Simulation summary

MgLa2SiS6 in R-3 by PBEsol+D3 → formation energy per atom -1.69 eV per atom
Zr₅MoSi₄ in P4/m by PBEsol → formation energy per atom -0.90 eV per atom
Cu₃Co₄Ag in Cm by PBEsol → formation energy per atom 0.16 eV per atom
Cs₂TiBr₄I₂ in Immm by HSE06 → formation energy per atom -1.61 eV per atom
Hf4Au4BiSb3 in Fmm2 by HSE06+D3(BJ) → formation energy per atom -0.35 eV per atom
Pt₂Ni₃TiAl₆ in Amm2 by rev-vdW-DF2 (remark: doubtful: it includes the strain energy of another functional's geometry) → formation energy per atom -0.67 eV per atom
ordered Zn₀.₂₅Cd₀.₇₅S in Pm by HSE06 → formation energy per atom -0.78 eV per atom
ordered NiCoSi₀.₇₅Ge₀.₂₅ in Pm by HSE06 (remark: doubtful: it includes the strain energy of another functional's geometry) → formation energy per atom -0.20 eV per atom